Simulation summary

r2SCAN run on Ti₂Co (space group Cmcm) finished: site-resolved magnetic moment (Co) = 1.34 μ_B
r2SCAN+rVV10 run on (Cl₃)(AsF₆) (space group P2₁/c) finished: E_hull = 0.0 meV/atom, energy of cohesion = 2.79 eV/atom, density = 2.88 g/cm³
r2SCAN run on ScHfGa6 (space group P4/mmm) finished: per-atom electron population of the occupied Ga(4p) states = 2.0, DOS-weighted average of E − E_F over occupied Ga 4p states = -4.20 eV
r2SCAN run on BaSrPt₂Ga₂ (space group P3̄m1) finished: average QTAIM atomic volume of Ba = 27.4 Å3, average QTAIM atomic volume of Sr = 19.1 Å3, average QTAIM atomic volume of Pt = 32.4 Å3, average QTAIM atomic volume of Ga = 20.4 Å3
r2SCAN+U run on InPuSn₂Cl₈ (space group P1̄) finished: average In Bader charge = 0.84 e, average Pu Bader charge = 2.08 e, average Sn Bader charge = 1.35 e, average Cl Bader charge = -0.70 e
r2SCAN+U shifted to the HSE06 gap run on CoPa₂MoO₈ (space group I4̄) finished: zero-frequency electronic refractive index = 2.39, electronic part of the relative permittivity (ε_el) = 5.71, 589 nm refractive index = 2.51, long-wavelength Δn = 0.019, optical birefringence at 589 nm = 0.025, Abbe's number = 14
r2SCAN run on Ca₂NiZn₄Ga₃ (space group P4̄m2) finished: E_form = -0.3 eV/atom
r2SCAN run on Sr₅Zn₂Sn (space group I4/mcm) finished: magnetization M = 0.1 μB per atom
r2SCAN+rVV10 run on Ca₂PdSb (space group P2₁/m), Mössbauer hyperfine parameters of 121Sb finished: Sb isomer shift δ (vs. InSb) = 1.50 mm/s, Sb Mössbauer quadrupole coupling constant e²qQ = 2.34 mm/s, principal component of the electric field gradient at the antimony site = -5.34 ×10²¹ V/m², η_Q(Sb) = 0.42
r2SCAN+rVV10 run on BaSnS₃ (space group C2/c) (remark: elastically unstable) finished: second-order elastic constant C44 = -9.0 GPa, second-order elastic constant C55 = 25.1 GPa, second-order elastic constant C66 = 21.6 GPa, second-order elastic constant C15 = 0.1 GPa, second-order elastic constant C25 = 2.7 GPa, second-order elastic constant C35 = 2.9 GPa
r2SCAN run on Sc₃Se (space group I4̄) finished: Sc 3d projected DOS at the Fermi level (states/eV per Sc atom) = 0.98, Se 4p projected DOS at the Fermi level (states/eV per Se atom) = 0.055
r2SCAN run on RuAsSe (space group P2₁/c) finished: volume per atom = 18 Å³/atom
r2SCAN run on chalcopyrite MgSiP2 (space group I-42d) finished: average Mg Bader charge = 1.62 e, average Si Bader charge = 2.14 e, average P Bader charge = -1.88 e
r2SCAN run on Ca4Pd3Ga (space group Pmm2) finished: energy width ΔE of the hyperbolic window = 0.00 eV, average interband contribution to Im(ε) in the 800–2500 nm range = 33
HSE06 run on Ca₄ZrN₄ (space group P1̄) finished: calculated E_g = 2.1 eV
r2SCAN run on Sc₆IrAu₅ (space group Cmmm) finished: per-atom electron population of the occupied Sc(3d) states = 1.9, DOS-weighted average of E − E_F over occupied Sc 3d states = -2.56 eV, per-atom electron population of the occupied Ir(5d) states = 8.1, DOS-weighted average of E − E_F over occupied Ir 5d states = -2.77 eV, per-atom electron population of the occupied Au(5d) states = 9.6, DOS-weighted average of E − E_F over occupied Au 5d states = -5.25 eV